Calculated properties

formula & space group & case & theory & remark & result \\
\hline
ZrCu4S4(001) & I-42m & 21.4 Å thick film & HSE06 hybrid DFT & - & electron affinity 4.26 eV \\
In8Te2Se3S3 & Cm & - & rVV10 & - & G_VRH 12.24 GPa; polycrystalline Young's modulus (Hill) 31.93 GPa; Hill-averaged Poisson ratio 0.304 \\
CoMgO3(0001) & R-3 & 18.0 Å thick film & PET-OMat-S (machine-learned potential) & - & surface formation energy 0.81 J/m2 \\
Ag6Al & R-3 & (11-20) surface, 7.6 Å film & DFT-LDA & - & density of electronic states g(E) within roughly 0.2 eV on either side of the Fermi level 0.360 states/eV per atom \\
ZnCu5Sc6 & Cmmm & Hf_Sc (next to 7 Cu, 6 Sc and 1 Zn), site fraction 1/18 & HSE06 hybrid DFT & - & density of electronic states g(E) within roughly 0.4 eV on either side of the Fermi level 0.554 states/eV per atom \\
ZnPd6Nb & P4/mmm & neutral V_Nb, 32 atoms/cell & r2SCAN meta-GGA & - & avg. 1NN radial relaxation around the defect (+ outward, − inward) 0.011 Å; max. displacement of host atoms 0.040 Å \\
SnInAlMgO6 & R3 & - & r2SCAN meta-GGA & - & G_VRH 91.27 GPa; polycrystalline Young's modulus (Hill) 235.6 GPa; elastic stiffness c11 345.5 GPa; elastic stiffness c12 146.4 GPa; elastic stiffness c13 108.5 GPa; elastic stiffness c33 286.1 GPa \\
SnTiHf2S8 & P2/m & - & SevenNet-l3i5 (machine-learned potential) & doubtful: it includes the strain energy of another functional's geometry & formation energy from the elements -1.18 eV per atom \\
Pt4MnLa2Si3 & P-4m2 & Fe_Mn, site fraction 1/4 & r2SCAN meta-GGA & not the ground state & cell parameter a 4.301 Å; lattice parameter c 10.04 Å; average distance from the dopant site to its 4 nearest neighbors 2.499 Å; lattice volume change on a per-atom basis -0.374 % \\
RuPu(110) & Pm-3m & 4.7 Å thick film & DFT (PBEsol) & doubtful & net magnetic moment μ 2.19 μ_B/atom \\
MnPt2Cu6 & C2/m & (100) surface, 5.3 Å film & DFT (PBEsol) & not the ground state & work function Φ 4.40 eV \\
BeMgSe2(010) & Cm & 7.7 Å thick film & HISS & - & VBM depth below vacuum 7.01 eV \\
ScKSeTe & R3m & - & MS2 & doubtful: it includes the strain energy of another functional's geometry & formation energy from the elements -1.54 eV per atom \\
Zr2TiVN4 & R3m & Ni substituting for V, 1 in 4 & MACE-MPA-0 (machine-learned potential) & - & substitution energy E_sub 2.78 eV \\
BaSnCuSe3 & - & (001) film, about 9 Å thick (on the ordered crystal's own axes) & MS-B86bl & - & work function Φ 4.58 eV \\
Ga2AgNaTe4 & I-4 & - & MACE-MPA-0 (machine-learned potential) & doubtful: the cell and its end members may not have kept one structure & mixing energy relative to AgGaTe2 and NaGaTe2 in the I-42d structure 19.82 meV per atom \\
GaIn2AlRb4As4O2 & P1 & - & HSE06 hybrid DFT & - & V/N 26.3 A^3/atom \\
V2Ti2ZrN5(001) & I4/mmm & 10.6 Å thick film & DFT (PBEsol) & - & calculated band gap Eg 0.00 eV \\
CsCl-type uranium monoarsenide(110) & - & 12.2 Å thick film & DFT-LDA & - & density of electronic states g(E) within roughly 0.2 eV on either side of the Fermi level 2.885 states/eV per atom; spin polarisation in the vicinity of the Fermi level 76.41 %; largest atomic spin magnetic moment 2.383 μ_B \\
ZnCaBa(101) & P4/nmm & 11.1 Å thick film & HSE06 hybrid DFT & doubtful & density of electronic states g(E) within roughly 0.2 eV on either side of the Fermi level 0.968 states/eV per atom \\
Y3Ru2Ge4 & C2/m & (010) surface, 4.3 Å film & N12 & - & work function Φ 3.60 eV \\
AuPd2Pt(11-20) & R-3m & 11.1 Å thick film & EAM (force field) & - & surface formation energy 1.77 J/m2 \\
Ge3Si5 & P-4m2 & - & DFT (PBEsol) & - & calculated width of the largest electronic gap close to EF 0.377 eV; calculated energy of the lowest unoccupied state relative to the highest occupied state 0.377 eV \\
Al2Ga4Ca3 & C2/m & neutral O_i, pure-element reservoirs, 27-atom supercell & SevenNet-0 (machine-learned potential) & - & formation energy E_f -3.93 eV \\